Calculated properties

According to r²SCAN+rVV10, the reaction HF(g) → HF(surface, split or whole) on F-covered α-quartz SiO2(0001) (9.7 F nm⁻²) with 0.7 HF nm⁻² adsorbed (cell area 1.44 nm²) (remark: not checked against measurements; a rebuilt layer, which a real surface needn't reach) has a mean reaction energy (from zero up to this coverage) of -0.51 eV.
At the r²SCAN+rVV10 level, the reaction HI(g) → I(surface) + 1/2 H2(g) on I-covered Si(100) at 8.5 I atoms/nm², starting from the clean p(2×2) buckled-dimer surface (cell area 1.18 nm²) (remark: this method missed its lab check on metals; a rebuilt layer, which a real surface needn't reach) shows a mean reaction energy (from zero up to this coverage) of -1.41 eV.